formula; space group; method; remark; result
Mg3In8; C2/m, No. 12; r²SCAN; -; "width of hyperbolic range 0.00 eV; mean interband ε2 from 800 to 2500 nm 88"
Sc2Mg2Zn; I4/mmm, No. 139; r²SCAN; -; "mean Bader charge (Sc) 1.18 e; mean Bader charge (Mg) -0.30 e; mean Bader charge (Zn) -1.76 e"
CsRbWF6; P-31c; r²SCAN+U; -; volume 23.0 Å³ per atom
Ca4Ni2CuC5; C2/m, No. 12; r²SCAN; -; "interband ε2 (0.5 eV) 13; interband ε2 (0.75 eV) 8.9; interband ε2 (1 eV) 7.8; interband ε2 (1.25 eV) 8.3; interband ε2 (1.5 eV) 9.9; interband ε2 (2 eV) 6.6"
Ba2AuAs2; C2/m, No. 12; r²SCAN+rVV10; metallic, and in good metals electrons carry most of the heat; "bulk over shear modulus 1.79; longitudinal sound speed 3.53 km/s; transverse sound speed 1.99 km/s; mean sound speed 2.22 km/s; Debye temperature 214 K; minimum lattice thermal conductivity 0.44 W/(m K)"
CuAsOSe; P21; r²SCAN; -; elastic constant (C46) 5.2 GPa
NaCrVCl6; P-31c, No. 163; r²SCAN+U; -; "mean spins with what they induce (Cr) 3 μB; mean spins with what they induce (V) 3 μB"
DyAgPb; P6_3mc, No. 186; r²SCAN; -; "shear modulus 38.5 GPa; Young's modulus 98.0 GPa; Poisson ratio 0.27; density 10.8 g/cm³; hydrostatic bulk modulus 70.8 GPa; universal anisotropy index 0.24"